First-principles data

Task: estimate the ωB97M-V//ωB97X-D3(BJ) result for the gas-phase dissociative ionization e⁻ + SbH2(vinyl) → SbH(vinyl)⁺ + H + 2 e⁻ (remark: not checked against measurements).
Answer: thermodynamic threshold (T = 0 K) 10.49 eV